Calculated properties

Calculations on Pb4MgSe5 (C2/m) (temperature: 600, bands: hse06, carriers: holes, doping: 19) with phonons at Γ and the response to a field (r2SCAN+rVV10) yield an AMSET input static dielectric constant ε_0 of 83.1 and an effective polar phonon energy of 20 meV.
Calculations on BaCu2SiTe4 (P3121) (temperature: 600, bands: hse06, carriers: electrons, doping: 19) with phonons at Γ and the response to a field (r2SCAN+rVV10) yield an AMSET input static dielectric constant ε_0 of 11.8 and an effective polar phonon energy of 16 meV.
With phonons at Γ and the response to a field (r2SCAN+rVV10), we obtain for Na₂InAlSn₄ (Cc) (temperature: 900, bands: hse06, carriers: electrons, doping: 19) an AMSET input static dielectric constant ε_0 of 25.9 and an effective polar phonon energy of 10 meV.
With phonons at Γ and the response to a field (r2SCAN), we obtain for Ag₂GeTeSe₂ (Cmc2₁) (temperature: 600, bands: hse06, carriers: holes, doping: 19) an AMSET input static dielectric constant ε_0 of 13.1 and an effective polar phonon energy of 17 meV.
Calculations on Tl3ScSi2Te6 (P-31c) (temperature: 600, bands: hse06, carriers: electrons, doping: 19) with phonons at Γ and the response to a field (r2SCAN+rVV10) yield an AMSET input static dielectric constant ε_0 of 16.6 and an effective polar phonon energy of 11 meV.
With phonons at Γ and the response to a field (r2SCAN+rVV10), we obtain for MgAs₂Te₂Se₂ (Pnma) an AMSET input static dielectric constant ε_0 of 18.3 and an effective polar phonon energy of 17 meV.
With phonons at Γ and the response to a field (r2SCAN+rVV10), we obtain for Sr₄Sb₂Se (I4̄2d) (temperature: 300, bands: hse06, carriers: electrons, doping: 19) an AMSET input static dielectric constant ε_0 of 18.2 and an effective polar phonon energy of 18 meV.
With phonons at Γ and the response to a field (r2SCAN+rVV10), we obtain for CuAgAsP₃ (P2₁/c) an AMSET input static dielectric constant ε_0 of 16.6 and an effective polar phonon energy of 16 meV.
With phonons at Γ and the response to a field (r2SCAN+rVV10), we obtain for BaCd2Sb2 (Pnma) (temperature: 600, bands: hse06, carriers: electrons, doping: 19) an AMSET input static dielectric constant ε_0 of 25.9 and an effective polar phonon energy of 14 meV.
Calculations on Cu₄CdZnO₈ (P2/c) with phonons at Γ and the response to a field (r2SCAN) yield an AMSET input static dielectric constant ε_0 of 19.4 and an effective polar phonon energy of 23 meV.
Calculations on Cu₆HfTaTe₇I (Cm) with phonons at Γ and the response to a field (r2SCAN+rVV10) yield an AMSET input static dielectric constant ε_0 of 8.6 and an effective polar phonon energy of 16 meV.
Calculations on mercury(II) sulfide (Pnma) (temperature: 900, carriers: electrons, doping: 19) with phonons at Γ and the response to a field (r2SCAN+rVV10) yield an AMSET input static dielectric constant ε_0 of 23.3 and an effective polar phonon energy of 19 meV.
With phonons at Γ and the response to a field (r2SCAN+rVV10), we obtain for Cs₃In₁₃As₁₀ (R3m) (temperature: 600, bands: hse06, carriers: holes, doping: 19) an AMSET input static dielectric constant ε_0 of 17.1 and an effective polar phonon energy of 17 meV.
Calculations on NiAs-type magnesium polonide with phonons at Γ and the response to a field (r2SCAN+rVV10) yield an AMSET input static dielectric constant ε_0 of 21.8 and an effective polar phonon energy of 29 meV.
With phonons at Γ and the response to a field (r2SCAN), we obtain for Cu₂AgSnP₇ (P2₁) an AMSET input static dielectric constant ε_0 of 17.0 and an effective polar phonon energy of 15 meV.
Calculations on Cu2ZnSiTe4 (I-4) (temperature: 600, bands: hse06, carriers: holes, doping: 19) with phonons at Γ and the response to a field (r2SCAN) yield an AMSET input static dielectric constant ε_0 of 12.5 and an effective polar phonon energy of 25 meV.